Relaxed structures from a DFT study of the reaction Al(CH3)2Cl* → Al(CH3)2* + Cl* on Al/Sc-terminated Al3Sc(111) precovered with 2.5 (MeCp) per nm²

They can include metastable forms and reference structures, such as a clean host or a free molecule. Learned potentials proposed many of the starting structures, and made any amorphous part.

A slab (Al84C30H35Sc28), relaxed in rev-vdW-DF2 with the first 56 atoms held:
177
Lattice="15.3199 0 0 -7.66 13.2674 0 0 0 27.5" pbc="T T F"
Sc 0 0 6
Al 7.66 0 6
Al 2.736 0.948 6
Al 10.396 0.948 6
Sc 5.471 1.895 6
Al 13.131 1.895 6
Al 0.547 2.843 6
Al 8.207 2.843 6
Al 3.283 3.791 6
Sc 10.943 3.791 6
Al -1.641 4.738 6
Al 6.019 4.738 6
Sc 1.094 5.686 6
Al 8.754 5.686 6
Al -3.83 6.634 6
Al 3.83 6.634 6
Al -1.094 7.581 6
Sc 6.566 7.581 6
Al 1.641 8.529 6
Al 9.301 8.529 6
Sc -3.283 9.477 6
Al 4.377 9.477 6
Al -0.547 10.424 6
Al 7.113 10.424 6
Al -5.471 11.372 6
Sc 2.189 11.372 6
Al -2.736 12.32 6
Al 4.924 12.32 6
Al 6.019 0.316 8.364
Al 13.678 0.316 8.364
Al 1.094 1.264 8.364
Sc 8.754 1.264 8.364
Al 3.83 2.211 8.364
Al 11.49 2.211 8.364
Sc -1.094 3.159 8.364
Al 6.566 3.159 8.364
Al 1.641 4.107 8.364
Al 9.301 4.107 8.364
Sc 4.377 5.054 8.364
Al 12.037 5.054 8.364
Al -0.547 6.002 8.364
Al 7.113 6.002 8.364
Al 2.189 6.95 8.364
Sc 9.848 6.95 8.364
Al -2.736 7.897 8.364
Al 4.924 7.897 8.364
Sc 0 8.845 8.364
Al 7.66 8.845 8.364
Al -4.924 9.793 8.364
Al 2.736 9.793 8.364
Al -2.189 10.74 8.364
Sc 5.471 10.74 8.364
Al 0.547 11.688 8.364
Al 8.207 11.688 8.364
Sc -4.377 12.636 8.364
Al 3.283 12.636 8.364
Sc 12.043 0.629 10.747
Sc 2.207 2.526 10.699
Al 12.617 3.47 10.721
Sc 7.68 4.446 10.737
Al 10.418 5.423 10.728
Sc -2.175 6.303 10.703
Sc 3.255 8.231 10.707
Sc 8.751 10.108 10.684
Al 3.864 11.041 10.738
Sc -1.093 12.023 10.692
Al 1.636 12.986 10.744
Al -0.53 1.554 10.809
Al 7.107 1.592 10.818
Al 9.83 2.497 10.754
Al 4.947 3.448 10.779
Al 0.018 4.433 10.818
Al 2.722 5.402 10.794
Al 5.48 6.355 10.791
Al 0.52 7.272 10.841
Al -4.325 8.233 10.797
Al 6.022 9.143 10.818
Al -1.667 9.185 10.825
Al 1.036 10.084 10.752
Al 6.584 12.016 10.831
Al 4.371 0.606 10.883
Al 8.226 7.295 10.855
Al -3.834 11.041 10.874
Al -6.026 12.931 10.873
Sc 10.961 3.811 13.015
Al 3.327 3.858 12.993
Al 5.946 4.78 13.002
Sc 2.171 11.367 13.019
Al 7.736 0.005 13.09
Al 13.105 2.018 13.11
Al 0.511 2.811 13.059
Al -1.679 4.695 13.097
Al 8.93 5.709 13.081
Al 3.871 6.625 13.089
Al -1.197 7.734 13.14
Al 1.564 8.607 13.129
Al 9.533 8.612 13.074
Al 7.078 10.418 13.069
Al 4.839 12.207 13.091
Al 2.678 0.881 13.161
Al 8.313 2.834 13.151
Al 4.363 9.493 13.182
Al -0.588 10.444 13.241
Al -2.777 12.234 13.186
Al 10.389 0.952 13.27
Al -3.783 6.692 13.275
Al -5.447 11.371 13.261
Sc 1.08 5.702 13.535
Sc 5.508 1.93 13.554
Sc 6.65 7.555 13.603
Sc 15.161 0.029 13.707
Sc -3.266 9.524 14.437
H 9.219 6.801 15.444
H 12.606 1.247 15.524
C 8.171 7.074 15.542
C 13.546 0.699 15.601
H 7.211 5.078 15.632
H 5.184 11.843 15.554
C 6.01 12.548 15.604
C 4.361 2.327 15.723
H 1.263 3.307 15.69
C 5.41 3.278 15.687
C 1.134 4.385 15.673
H 5.279 4.354 15.704
H -1.098 4.651 15.706
C -0.103 5.092 15.67
C 7.098 6.155 15.655
C 4.95 1.039 15.84
H 3.299 2.55 15.751
C 6.642 2.574 15.777
C 2.178 5.335 15.801
C 0.197 6.476 15.783
H 3.329 7.923 15.79
C 7.657 8.378 15.791
H 4.406 0.109 15.949
C 6.361 1.183 15.898
H 7.634 3.011 15.894
H 3.231 5.099 15.931
C 1.608 6.634 15.883
H -0.53 7.277 15.868
H 8.257 9.281 15.869
H -0.55 12.416 15.884
H 8.369 0.397 16.037
C -0.519 1.243 15.98
C 5.929 6.893 15.984
H 1.804 8.786 16.026
H 4.668 9.744 16.004
C 7.351 12.234 15.967
C 6.274 8.264 16.109
H -0.052 9.935 16.107
H 7.751 11.24 16.139
C 0.382 0.179 16.232
H -0.33 2.296 16.163
H 4.956 6.475 16.227
C 7.34 0.132 16.32
C 2.349 7.868 16.283
H -5.177 12.974 16.314
H -5.277 10.717 16.539
H 10.255 8.025 16.568
C -4.245 8.731 16.564
C -4.355 10.143 16.564
H -2.472 7.389 16.725
C -2.868 8.4 16.652
C 5.413 9.335 16.708
C -2.116 9.603 16.73
C -3.042 10.677 16.651
H -2.775 11.724 16.744
C 1.729 0.279 16.87
H 2.068 1.319 16.947
C -0.65 9.741 17.015
H 6.025 10.17 17.068
H 7.314 0.022 17.42
H 2.519 7.873 17.375
H -0.254 8.831 17.487
H 4.859 8.933 17.569
H -0.472 10.578 17.706
H -5.965 13.137 17.894
